Computed values

SevenNet-0 (machine-learned potential) predicts that Ni1 O4 Zn2 (space group Imma) ((010) plane strained biaxially by -2.25%) has a strain-induced change in total energy of 7.374 meV/atom and a ⟨σ$_∥$⟩ (tension positive) of -4.973 GPa. PET-OMat-S (machine-learned potential) predicts that Nb5Se4 (space group I4/m) (+1.5% shear strain between [001] and [100]) has a strain-induced change in total energy of 0.866 meV/atom and a shear stress τ of 0.957 GPa. MACE-MPA-0 (machine-learned potential) predicts that Ag13 In3 (space group Amm2) (+2% [100] uniaxial strain, lateral dimensions fixed) has a strain-induced change in total energy of 1.981 meV/atom and a uniaxial stress (tension positive) of 1.648 GPa. SevenNet-0 (machine-learned potential) gives Ir1 O4 Ru1 (space group Pmn2$_1$) ((001) plane strained biaxially by -1.2%) a strain-induced change in total energy of 1.870 meV/atom and a ⟨σ$_∥$⟩ (tension positive) of -2.224 GPa. PET-OMat-S (machine-learned potential) gives Ni3 Pd8 Pt1 (space group P1) (under uniaxial strain of +0.8% in the [100] direction) a strain-induced change in total energy of 0.175 meV/atom and a uniaxial stress (tension positive) of 0.457 GPa. r2SCAN+rVV10 gives C$_{10}$H$_{14}$O$_4$Pt (space group P-1) ((001) plane strained biaxially by -2.4%) a strain-induced change in total energy of 1.098 meV/atom and a ⟨σ$_∥$⟩ (tension positive) of -0.931 GPa. CHGNet 0.3.0+D3(BJ) (machine-learned potential) gives C8H5ClN4 (space group P-1) (+0.5% biaxial strain in the (001) plane) a strain-induced change in total energy of 0.696 meV/atom and a ⟨σ$_∥$⟩ (tension positive) of 0.145 GPa. r²SCAN predicts that Cr3Ge (space group Pm-3n) (-4.5% biaxial strain in the (111) plane, other dimensions held) has a strain-induced change in total energy of 101.8 meV/atom and a ⟨σ$_∥$⟩ (tension positive) of -34.44 GPa. GGA-PBEsol gives Ni6SiGe (space group P4/mmm) (+1% uniaxial strain along [100]) a strain-induced change in total energy of 0.727 meV/atom and a uniaxial stress (tension positive) of 2.403 GPa. PET-OMAD-S (machine-learned potential) predicts that Ag7 Ge1 (space group Fm-3m) ((001) plane strained biaxially by -0.5%) has a strain-induced change in total energy of 0.248 meV/atom and a ⟨σ$_∥$⟩ (tension positive) of -0.471 GPa. SevenNet-l3i5 (machine-learned potential) predicts that alpha-NiMoO4 (space group C2/m) (+0.8% biaxial strain in the (100) plane) has a strain-induced change in total energy of 0.806 meV/atom and a ⟨σ$_∥$⟩ (tension positive) of 1.254 GPa. r2SCAN+D3(BJ) predicts that NbS3-I (space group P-1) (+1.6% biaxial strain in the (001) plane, other dimensions held) has a strain-induced change in total energy of 5.004 meV/atom and a ⟨σ$_∥$⟩ (tension positive) of 2.764 GPa. MACE-MPA-0 (machine-learned potential) gives LaBiO4 (space group C2/c) (+1% uniaxial strain along [010], other dimensions held) a strain-induced change in total energy of 0.687 meV/atom and a uniaxial stress (tension positive) of 1.427 GPa. GGA-PBEsol gives Au12 Cu1 Zn3 (space group Im-3m) ((001) plane strained biaxially by -2.4%) a strain-induced change in total energy of 4.898 meV/atom and a ⟨σ$_∥$⟩ (tension positive) of -2.483 GPa. r²SCAN predicts that B1 Fe3 (space group Pnma) (ε$_{biax}$ = +2% in the (010) plane, all other strains zero) (remark: doubtful) has a strain-induced change in total energy of 10.63 meV/atom and a ⟨σ$_∥$⟩ (tension positive) of 8.461 GPa. GGA-PBEsol predicts that Ga4Al2PSb5 (space group P3m1) (+1.5% uniaxial strain along [1-100]) has a strain-induced change in total energy of 1.363 meV/atom and a uniaxial stress (tension positive) of 1.212 GPa. PET-MAD-S 1.6 (machine-learned potential) gives Hf3 N5 Ta2 (space group C2/m) ((001) plane strained biaxially by +1.2%) a strain-induced change in total energy of 4.377 meV/atom and a ⟨σ$_∥$⟩ (tension positive) of 5.090 GPa. GGA-PBEsol predicts that Pb4 S1 Te3 (space group R-3m) ((0001) plane strained biaxially by -1.5%) has a strain-induced change in total energy of 2.977 meV/atom and a ⟨σ$_∥$⟩ (tension positive) of -1.022 GPa. MACE-MPA-0 (machine-learned potential) predicts that Al2 La3 O9 Ti1 (space group P-3m1) ((11-20) plane strained biaxially by +1.5%) has a strain-induced change in total energy of 5.988 meV/atom and a ⟨σ$_∥$⟩ (tension positive) of 5.467 GPa. SevenNet-0+D3(BJ) (machine-learned potential) predicts that Cd5 O1 Te4 (space group I-4m2) (under uniaxial strain of -1.2% in the [001] direction) (remark: doubtful: it relaxed to a cell whose proportions differ from the given one's by over 8%) has a strain-induced change in total energy of 0.221 meV/atom and a uniaxial stress (tension positive) of -0.196 GPa. r2SCAN+D3(BJ) predicts that C$_3$H$_9$ClSi (space group P2$_1$/m) (+5.4% shear deformation between [001] and [010]) has a strain-induced change in total energy of 0.283 meV/atom and a shear stress τ of 0.167 GPa. rVV10 predicts that Fe1 Nb2 S6 (space group Cm) (+1.6% [010] uniaxial strain, lateral dimensions fixed) has a strain-induced change in total energy of 2.303 meV/atom and a uniaxial stress (tension positive) of 2.424 GPa. GGA-PBEsol predicts that MgCdHg2Se4 (space group P3m1) (-1% biaxial strain in the (0001) plane) has a strain-induced change in total energy of 1.520 meV/atom and a ⟨σ$_∥$⟩ (tension positive) of -0.808 GPa. CHGNet 0.3.0 (machine-learned potential) predicts that C4 Ca1 O4 (space group I4$_1$/amd) (under uniaxial strain of -0.8% in the [100] direction) has a strain-induced change in total energy of 0.209 meV/atom and a uniaxial stress (tension positive) of -0.630 GPa.